Simulation summary

DFT-PBEsol run on BAl3As4 in Amm2, (100) biaxial strain, ε = +3% finished: strain-induced change in total energy = 19.85 meV/atom, mean in-plane stress σ∥ (positive = tensile) = 4.999 GPa
GLLB-SC run on calcium magnesium hydride (CaMg3H8) in Immm, at 1.5 gigapascals finished: harmonic average of the effective mass of holes over crystal directions = 1.093 m_e
DFT-PBEsol run on iridium (Ir) in Fd-3m (remark: without LO-TO splitting) finished: highest phonon wavenumber at q = 0 (without LO–TO splitting) = 327 cm⁻¹
DFT (r2SCAN) run on magnesium zinc oxide (MgZnO2) in Cmmm, (001) biaxial strain, ε = +0.8% finished: strain-induced change in total energy = 0.689 meV/atom, mean in-plane stress σ∥ (positive = tensile) = 1.132 GPa